DFT results

| Formula | Space group | Case | Method | Remark | Result |
|---|---|---|---|---|---|
| Pd8Au7In3 | Amm2, #38 | (119)-oriented surface | DFT (r2SCAN) | on the first side of (119), next to Pd | barrier to splitting adsorbed H2 in r2SCAN 0.14 eV; transition-state energy for splitting H2 in r2SCAN -0.16 eV |
| MgNiCuSn | F-43m, #216 | (110)-oriented surface | DFT (r2SCAN) | on (110), next to Ni | barrier to splitting adsorbed H2 in r2SCAN 0.00 eV |
| Ca2SnO4 | Pbam, #55 | (111)-oriented surface | DFT (r2SCAN) | on (111), nearest to Ca and O | barrier to splitting adsorbed H2 in r2SCAN 0.15 eV; transition-state energy for splitting H2 in r2SCAN -0.01 eV |
| LiMgNiZn3 | P63mc, #186 | (10-10)-oriented surface | DFT (r2SCAN) | on (10−10), next to Li, Mg and Zn | barrier to splitting adsorbed H2 in r2SCAN 0.53 eV; barrier to splitting gaseous H2 in r2SCAN 0.48 eV; transition-state energy for splitting H2 in r2SCAN 0.48 eV |
| Sc4Ir3Hg2 | I4/mmm, #139 | (110)-oriented surface | DFT (r2SCAN) | on (110), nearest to Sc | barrier to splitting adsorbed H2 in r2SCAN 0.10 eV; transition-state energy for splitting H2 in r2SCAN -0.07 eV |
| YbPtInGa | Cmc21, #36 | (010)-oriented surface | DFT (r2SCAN) | on (010), next to Ga and Yb | barrier to splitting adsorbed H2 in r2SCAN 0.20 eV; barrier to splitting gaseous H2 in r2SCAN 0.07 eV; transition-state energy for splitting H2 in r2SCAN 0.07 eV |
| SrCoGe3 | I4mm | (100) surface | DFT (r2SCAN) | on (100), next to Co | barrier to splitting adsorbed H2 in r2SCAN 0.05 eV; transition-state energy for splitting H2 in r2SCAN -0.53 eV; energy of H2's fragments side by side in r2SCAN -0.58 eV |
| ScTaGe4 | Amm2, #38 | (100)-oriented surface | DFT (r2SCAN) | on (100), next to Ta | barrier to splitting adsorbed H2 in r2SCAN 0.33 eV; transition-state energy for splitting H2 in r2SCAN -0.20 eV |
| beta′-YMg7 | - | (001)-oriented surface | DFT (r2SCAN) | on (001), next to Y | barrier to splitting adsorbed H2 in r2SCAN 0.17 eV; transition-state energy for splitting H2 in r2SCAN -0.01 eV |
| NiCu4Zn | P-6, #174 | (0001)-oriented surface | DFT (r2SCAN) | on the NiCuZn side of (0001), nearest to Ni | barrier to splitting adsorbed H2 in r2SCAN 0.11 eV; transition-state energy for splitting H2 in r2SCAN -0.29 eV; energy of H2's fragments side by side in r2SCAN -0.74 eV |
| forsterite (Mg2SiO4) | Pnma | (100) surface | DFT (r2SCAN) | on (100), next to Mg and O | barrier to splitting adsorbed H2 in r2SCAN 0.91 eV; barrier to splitting gaseous H2 in r2SCAN 0.73 eV; transition-state energy for splitting H2 in r2SCAN 0.73 eV |
| NbGaGe | Cmcm | (131) surface | DFT (r2SCAN) | on (131), next to Nb | barrier to splitting adsorbed H2 in r2SCAN 0.21 eV; transition-state energy for splitting H2 in r2SCAN -0.40 eV; energy of H2's fragments side by side in r2SCAN -0.67 eV |
| ThCoGe2 | Cmcm, #63 | (131)-oriented surface | DFT (r2SCAN) | on (131), next to Co | barrier to splitting adsorbed H2 in r2SCAN 0.07 eV |
| Na3Sr2TaO6 | Fddd | (103) surface | DFT (r2SCAN) | on (103), nearest to O | barrier to splitting adsorbed H2 in r2SCAN 0.10 eV; energy of H2's fragments side by side in r2SCAN -0.24 eV; transition-state energy for splitting H2 in r2SCAN 0.00 eV |
| Ni12Sb3As2 | P2/m, #10 | (10-1)-oriented surface | DFT (r2SCAN) | on (10−1), next to Ni | barrier to splitting adsorbed H2 in r2SCAN 0.31 eV; transition-state energy for splitting H2 in r2SCAN -0.15 eV; energy of H2's fragments side by side in r2SCAN -0.56 eV |
| Li3Rh4AgCd4Sn4 | P-43m | (110) surface | DFT (r2SCAN) | on the LiRh2AgCd2Sn2 side of (110), next to Rh | barrier to splitting adsorbed H2 in r2SCAN 0.03 eV; transition-state energy for splitting H2 in r2SCAN -0.31 eV; energy of H2's fragments side by side in r2SCAN -0.51 eV |